Computed values

r²SCAN+U shifted to the HSE06 gap run on CrNbO4 (chromium niobate) (space group No. 109) finished: onset of direct absorption at 1 per μm = 3.81 eV, theoretical onset above band gap = 0.23 eV, onset of direct absorption at 10 per μm = 4.00 eV, direct absorption at 589 nm = 0.00 per μm, efficiency of an ideal solar cell 0.5 μm thick by direct absorption = 0.3 %
r²SCAN run on ZrHfMg14 (space group No. 6) finished: mean Bader basin volume (Mg) = 16.5 Å³, mean Bader basin volume (Hf) = 70.2 Å³, mean Bader basin volume (Zr) = 46.4 Å³
HSE06 run on Y3SbSe2 (space group No. 71) finished: theoretical band gap with spin-orbit coupling = 0.00 eV
r²SCAN run on AlGa3U2 (space group No. 194) finished: mean Bader basin volume (U) = 22.0 Å³, mean Bader basin volume (Ga) = 19.6 Å³, mean Bader basin volume (Al) = 11.9 Å³
r²SCAN+rVV10 run on La3BiSe2 (space group P-3m1) finished: bulk modulus = 67 GPa
r²SCAN run on Zn2ScBa (space group No. 123) finished: plasma frequency = 4.20 eV, rms Fermi velocity = 5.25 ×10⁵ m/s, resistivity times mean free path = 14.8 ×10⁻¹⁶ Ω m², lowest plasma frequency = 3.31 eV, highest plasma frequency = 4.58 eV, resistivity times mean free path along best axis = 12.2 ×10⁻¹⁶ Ω m²
r²SCAN run on Fe3Mg2Ge (space group No. 194) finished: largest spin moment within a sphere = 2.75 μB, best other order less best altermagnet = -240 meV per magnetic atom
r²SCAN run on Ir3Sr2Ge5 (space group No. 72) finished: states at the Fermi level = 0.37 per eV per atom
r²SCAN run on W2VNb6 (space group No. 12) finished: plasma frequency = 6.19 eV, rms Fermi velocity = 4.68 ×10⁵ m/s, resistivity times mean free path = 6.48 ×10⁻¹⁶ Ω m², lowest plasma frequency = 5.40 eV, highest plasma frequency = 7.39 eV, resistivity times mean free path along best axis = 4.55 ×10⁻¹⁶ Ω m²
r²SCAN run on SnCdSc (space group No. 65) finished: electrons per atom (filled shells, Sc 3d) = 2.1, band centre from the Fermi level (filled shells, Sc 3d) = -1.68 eV, electrons per atom (filled shells, Cd 4d) = 10, band centre from the Fermi level (filled shells, Cd 4d) = -9.37 eV, electrons per atom (filled shells, Sn 5s) = 1.5, band centre from the Fermi level (filled shells, Sn 5s) = -7.64 eV
r²SCAN+rVV10 run on Fr4Sb2Se5 (space group No. 8) finished: mean Bader charge (Fr) = 0.80 e, mean Bader charge (Sb) = 0.81 e, mean Bader charge (Se) = -0.96 e
r²SCAN run on Sb2O5 (antimony pentoxide) (space group No. 15) finished: theoretical band gap = 1.36 eV [experimental value: Sb2O5 (phase not stated): band gap = 3.0 eV (anodic passive film on the metal)]
r²SCAN run on CuZrSi (space group No. 62) finished: bulk modulus = 156 GPa
r²SCAN run on PdNi4CeH7 (space group No. 216) finished: nearest neighbours (Ni–H) = 1.63 Å, nearest neighbours (Pd–H) = 1.89 Å, nearest neighbours (Ce–H) = 2.67 Å
r²SCAN+U run on Cu3LaO4 (space group No. 223) finished: permittivity at 633 nm (ε1) = 4.4, permittivity at 633 nm (ε2) = 0.23
r²SCAN run on Ga2Ca8Si (space group No. 12) finished: elastic constant (C44) = 28.2 GPa, elastic constant (C55) = 10.8 GPa, elastic constant (C66) = 27.0 GPa, elastic constant (C15) = -8.6 GPa, elastic constant (C25) = 0.9 GPa, elastic constant (C35) = -2.3 GPa